Calculated properties

Ca2CrN3 (C2/c, no. 15) by r2SCAN -> net spin moment 0.0 μB/atom